Calculated properties

C₁₂H₁₁Cl₃CoN₆ (P1̄), under 2 GPa by PBEsol+SOC => net magnetization 0.09 Bohr magnetons per atom
C₃₂H₂₂O₂ (P2₁/c) by HSE06+D3 => minimum first-shell distance around O 1.360 angstrom, longest O–X distance (X = first-shell neighbor) 1.366 angstrom